Calculated properties

rVV10 run on monoclinic BiAs7S12 (Pm) finished: me* = 0.36 m0
rev-vdW-DF2 run on Ge2S3H2 (R-3) finished: me* = 0.72 m0
LDA run on triclinic C4H8N2O2Se (P-1), at 3 GPa (remark: doubtful) finished: me* = 3.02 m0
PBEsol run on rhombohedral Sr3Ta2O8 (R-3m), +1% uniaxial strain along [1-100] finished: me* = 0.42 m0
HSE06 run on orthorhombic PbMg2Se2Te (Immm), +2.25% uniaxial strain along [001] finished: me* = 0.30 m0
LDA run on trigonal ordered In0.25Al0.75As0.5P0.5 (P3m1), -1.5% uniaxial strain along [11-20] finished: me* = 0.36 m0
BLYP+D3 run on triclinic C10H12O8 (P-1) (remark: doubtful) finished: me* = 5.93 m0
mBEEF run on orthorhombic ordered Sc0.625Ga0.375N (Cmm2) (remark: doubtful) finished: me* = 0.50 m0